Calculated properties

[r2SCAN+rVV10] amorphous SiO₂ with 4.1 × 10¹⁴ OH groups/cm², reaction (O)2Si(OEt)2* + H2O → (O)2Si(OH)(OEt)* + EtOH (co-reactant's ligand exchange; following O-H* + Si(OEt)4 → O-Si(OEt)3* + EtOH and then O-H* + O-Si(OEt)3* → (O)2Si(OEt)2* + EtOH; the grafted Si is bonded to two O of the surface), lateral cell size 1.45 nm² (remark: one patch of a glass that a learned potential made): calculated thin-slab band gap with surface states for the starting surface = 5.98 eV, calculated energy gap of the reacted thin slab including surface states once any gaseous product has left = 5.57 eV
[HSE06-D3(BJ)//r2SCAN+rVV10] (111)-oriented germanium in which every top surface atom carries one F atom, etch step H(g) → H (on the site's neighbour Ge), with the surface's Ge-Ge parted (the first reaction of H• near the Ge-Ge back bond of (*Ge)3GeF), 1.25 nm² slab model (remark: a structure isn't fully relaxed; its k-points omit Γ, so the gap may be too wide): calculated electronic band gap of the thin slab prior to the step, with surface states included = 1.72 eV, HOMO level of the slab before the etch step (E_vac = 0) = -7.72 eV, energy of the lowest unoccupied state of the initial slab, referenced to vacuum = -6.00 eV
[r2SCAN+rVV10] (111)-oriented silicon in which every top surface atom carries one H atom, etch step (*Si)3SiH + NF2(g) → (*Si)3Si• + NHF2(g) (NF2• taking H), 1.15 nm² slab model (remark: its k-points omit Γ, so the gap may be too wide): calculated electronic band gap of the thin slab prior to the step, with surface states included = 1.43 eV, calculated band gap of the thin slab at the transition state, including surface states = 0.79 eV, calculated thin-slab E_gap incl. surface states after reaction and desorption of any volatile product = 1.10 eV